Computed values

crystal & space group & case & observed & method & result \\
\hline
ZrSe3 & #63 & - & ZrSe3 (ZrSe3 type, P21/m): optical gap 1.25 eV & MGGAC & computed energy band gap 0.96 eV \\
Ga2F3 & #12 & - & - & HSE & a-axis length 14.57 Å; b 4.000 Å; lattice constant c 5.232 Å; D_calc 4.414 g cm⁻³; average nearest-neighbor distance ⟨dNN⟩ 2.044 Å; β angle of the conventional unit cell 104.3 ° \\
IrLaGe3 & #107 & - & - & r²SCAN & average volume per atom 20.0 A^3/atom \\
Ni5U & #216 & under biaxial strain of +4.5% in the (111) plane & - & LDA+SOC & average volume per atom 12.6 A^3/atom \\
Zr2HfS5Te & #1 & - & - & GLLB-SC & hole eff. mass (directional harmonic avg.) 0.440 m₀ \\
Al2CrNb3B2 & #156 & in the Nb3CrAl2C2 lattice & - & GGA-PBEsol & average nearest-neighbor distance ⟨dNN⟩ 2.275 Å; B-site bond length averaged over the 6 nearest neighbours 2.145 Å \\
L12 Pt3Ti & - & under uniaxial strain of +1% in the [001] direction, other dimensions fixed & - & rMS-RPBEl & E_strain 1.672 meV atom⁻¹; tension-positive uniaxial stress 3.741 GPa \\
PtTiGe & #129 & under biaxial strain of +0.75% in the (001) plane & - & rMS-RPBEl & DOS near EF (about ±0.2 eV) 0.298 states/eV per atom; E_strain 1.113 meV atom⁻¹; average in-plane stress (tensile positive) 1.432 GPa \\
CoVBaP2 & #119 & 6 GPa & - & r²SCAN & volume strain εV -6.365 % \\
Bi5GeS4 & I4/m & - & - & r²SCAN & reflectance at 589 nm 53.66 %; RI at 589 nm 2.678; extinction coefficient at 589 nm 3.096; RI at 193 nm 1.042; extinction coefficient at 193 nm 1.567 \\
Y3Ir3Sn & Cmcm & - & - & MACE-MPA-0 (machine-learned potential) & lowest zone-center optical phonon frequency (negative if imaginary) 29.55 cm-1 \\
Nb4B2PtSe & P-6m2 & - & - & r²SCAN & E_form -0.67 eV per atom \\